crystal, case, functional, remark, result
gas-phase reaction GaMe2(CF3) → GaMe(CF3) + Me, -, a collision-limit estimate on PBE0-D3(BJ), not checked against measurements, log10 of the upper-bound first-order rate constant (s⁻¹) in the high-pressure limit at 200 °C -16.3; log10 of the upper-bound first-order rate constant (s⁻¹) in the high-pressure limit at 300 °C -10.3; log10 of the upper-bound first-order rate constant (s⁻¹) in the high-pressure limit at 400 °C -6.0
gas-phase reaction Ti(SiH3)(OMe)3 → Ti(OMe)3 + SiH3, -, a collision-limit estimate on r2SCAN-D4//PBE0-D3(BJ), not checked against measurements, log10 of the upper-bound first-order rate constant (s⁻¹) in the high-pressure limit at 200 °C -3.6; log10 of the upper-bound first-order rate constant (s⁻¹) in the high-pressure limit at 300 °C 0.3; log10 of the upper-bound first-order rate constant (s⁻¹) in the high-pressure limit at 400 °C 3.1
gas-phase reaction Co(triaz)3 → Co(triaz)2 + triaz, "triaz: 1,3-diisopropyltriazenido", a collision-limit estimate on ωB97M-V//PBE0-D3(BJ), not checked against measurements; the functionals disagree widely; a ground state's spin is unsure, log10 of the upper-bound first-order rate constant (s⁻¹) in the high-pressure limit at 200 °C 3.6; log10 of the upper-bound first-order rate constant (s⁻¹) in the high-pressure limit at 300 °C 7.3; log10 of the upper-bound first-order rate constant (s⁻¹) in the high-pressure limit at 400 °C 9.9
gas-phase reaction LaCp2(SiH3) → LaCp2 + SiH3, -, a collision-limit estimate on r2SCAN-D4//PBE0-D3(BJ), not checked against measurements, log10 of the upper-bound first-order rate constant (s⁻¹) in the high-pressure limit at 200 °C -7.4; log10 of the upper-bound first-order rate constant (s⁻¹) in the high-pressure limit at 300 °C -2.9; log10 of the upper-bound first-order rate constant (s⁻¹) in the high-pressure limit at 400 °C 0.2
gas-phase reaction [Y(NMe2)3]2 → 2 Y(NMe2)3, -, a collision-limit estimate on ωB97M(2)//PBE0-D3(BJ), not checked against measurements, log10 of the upper-bound first-order rate constant (s⁻¹) in the high-pressure limit at 200 °C -8.7; log10 of the upper-bound first-order rate constant (s⁻¹) in the high-pressure limit at 300 °C -3.9; log10 of the upper-bound first-order rate constant (s⁻¹) in the high-pressure limit at 400 °C -0.5
gas-phase reaction NiCl2(NH3) → NiCl2 + NH3, -, a collision-limit estimate on PBE0-D3(BJ), not checked against measurements, log10 of the upper-bound first-order rate constant (s⁻¹) in the high-pressure limit at 200 °C 2.9; log10 of the upper-bound first-order rate constant (s⁻¹) in the high-pressure limit at 300 °C 5.1; log10 of the upper-bound first-order rate constant (s⁻¹) in the high-pressure limit at 400 °C 6.7
gas-phase reaction Ga(SiH3)3 → Ga(SiH3)2 + SiH3, -, a collision-limit estimate on r2SCAN-D4//PBE0-D3(BJ), not checked against measurements, log10 of the upper-bound first-order rate constant (s⁻¹) in the high-pressure limit at 200 °C -10.0; log10 of the upper-bound first-order rate constant (s⁻¹) in the high-pressure limit at 300 °C -5.0; log10 of the upper-bound first-order rate constant (s⁻¹) in the high-pressure limit at 400 °C -1.5
gas-phase reaction RhCl3 → RhCl2 + Cl, -, a collision-limit estimate on CCSD(T)//PBE0-D3(BJ), not checked against measurements; a ground state's spin is unsure; the program warned about an electronic state, log10 of the upper-bound first-order rate constant (s⁻¹) in the high-pressure limit at 200 °C -6.0; log10 of the upper-bound first-order rate constant (s⁻¹) in the high-pressure limit at 300 °C -2.2; log10 of the upper-bound first-order rate constant (s⁻¹) in the high-pressure limit at 400 °C 0.6
the gas-phase reaction [GaH2(NMe2)]2 → 2 GaH2(NMe2), -, a collision-limit estimate on r2SCAN-D4//PBE0-D3(BJ), not checked against measurements, log10 of the upper-bound first-order rate constant (s⁻¹) in the high-pressure limit at 200 °C -0.7; log10 of the upper-bound first-order rate constant (s⁻¹) in the high-pressure limit at 300 °C 2.8
gas-phase reaction Cr(CO)5(PF3) → Cr(CO)5 + PF3, -, a collision-limit estimate on ωB97M(2)//PBE0-D3(BJ), not checked against measurements, log10 of the upper-bound first-order rate constant (s⁻¹) in the high-pressure limit at 200 °C -1.7; log10 of the upper-bound first-order rate constant (s⁻¹) in the high-pressure limit at 300 °C 1.9; log10 of the upper-bound first-order rate constant (s⁻¹) in the high-pressure limit at 400 °C 4.4
the gas-phase reaction TiCl3(OSiMe3) → TiCl3 + OSiMe3, -, a collision-limit estimate on r2SCAN-D4//PBE0-D3(BJ), not checked against measurements, log10 of the upper-bound first-order rate constant (s⁻¹) in the high-pressure limit at 200 °C -33.3; log10 of the upper-bound first-order rate constant (s⁻¹) in the high-pressure limit at 300 °C -24.1; log10 of the upper-bound first-order rate constant (s⁻¹) in the high-pressure limit at 400 °C -17.6
gas-phase reaction [Cd(OEt)2]2 → 2 Cd(OEt)2, -, a collision-limit estimate on r2SCAN-D4//PBE0-D3(BJ), not checked against measurements, log10 of the upper-bound first-order rate constant (s⁻¹) in the high-pressure limit at 200 °C 2.5
gas-phase reaction TaCpCl4 → TaCpCl3 + Cl, -, a collision-limit estimate on ωB97M-V//PBE0-D3(BJ), not checked against measurements, log10 of the upper-bound first-order rate constant (s⁻¹) in the high-pressure limit at 200 °C -18.0; log10 of the upper-bound first-order rate constant (s⁻¹) in the high-pressure limit at 300 °C -11.9; log10 of the upper-bound first-order rate constant (s⁻¹) in the high-pressure limit at 400 °C -7.6
gas-phase reaction Fe(C6H6)(C4H6) → Fe(C6H6) + butadiene, C4H6: butadiene, a collision-limit estimate on CCSD(T)//PBE0-D3(BJ), not checked against measurements; a large T1 diagnostic; the program warned about an electronic state, log10 of the upper-bound first-order rate constant (s⁻¹) in the high-pressure limit at 200 °C -11.6; log10 of the upper-bound first-order rate constant (s⁻¹) in the high-pressure limit at 300 °C -6.1; log10 of the upper-bound first-order rate constant (s⁻¹) in the high-pressure limit at 400 °C -2.2
gas-phase reaction [InMe2(OiPr)]2 → 2 InMe2(OiPr), -, a collision-limit estimate on PBE0-D3(BJ), not checked against measurements, log10 of the upper-bound first-order rate constant (s⁻¹) in the high-pressure limit at 200 °C -1.2; log10 of the upper-bound first-order rate constant (s⁻¹) in the high-pressure limit at 300 °C 2.7
gas-phase reaction Pt(CO)3(PH3) → Pt(CO)2(PH3) + CO, -, a collision-limit estimate on CCSD(T)//PBE0-D3(BJ), not checked against measurements, log10 of the upper-bound first-order rate constant (s⁻¹) in the high-pressure limit at 200 °C 12.5